At the DFT-r2SCAN level, an O atom (bonded to 2 In and 1 Ga; 3.90 Å from the defect) at interstitial H (charge -1; as a hydroxyl; nearest metals Zn at 2.2 Å, Zn at 2.3 Å, In at 2.5 Å, In at 2.6 Å and In at 2.7 Å) in melt-quenched amorphous InGaZnO$_{4}$ (quench rate 270 K/ps) (remark: not checked against measurements; a learned potential made the glass; metals trap two of the electrons, and in HSE06 such forms are almost never as stable as charge +1; includes a lasting rearrangement of the glass; without the cell's charged background, about 0.2 eV higher per unit of positive charge; with the core hole its sign may differ) shows an initial-state O 1s binding-energy shift (relative to its element's mean in the defect-free film) of 0.07 eV and an initial-state O 1s binding-energy shift (relative to the same atom without the defect) of -0.38 eV.
At the DFT-r2SCAN level, an O atom (neighbours In at 2.08 Å (which has 5 O), In at 2.10 Å (5 O), In at 2.16 Å (5 O)) in In-Ga-Zn oxide (amorphous, 3:1:2 metal atomic ratio) (defect-free quenched configuration #1) (remark: not checked against measurements; a learned potential made the glass) shows an initial-state O 1s binding-energy shift (relative to its element's mean in the defect-free film) of -0.08 eV.
At the DFT-r2SCAN level, an O atom (bonded to 3 Ga; 2.48 Å from the defect) at interstitial H (charge -1; as H on metal; nearest metals Ga at 1.5 Å, Ga at 2.7 Å, In at 2.8 Å, Ga at 3.0 Å and Ga at 3.0 Å) in amorphous In-Ga-Zn oxide (In:Ga:Zn = 1:2:1) (remark: not checked against measurements; a learned potential made the glass; usually not the lowest form at this charge; includes a lasting rearrangement of the glass; without the cell's charged background, about 0.2 eV higher per unit of positive charge; with the core hole its sign may differ) shows an initial-state O 1s binding-energy shift (relative to its element's mean in the defect-free film) of 0.32 eV and an initial-state O 1s binding-energy shift (relative to the same atom without the defect) of -0.01 eV.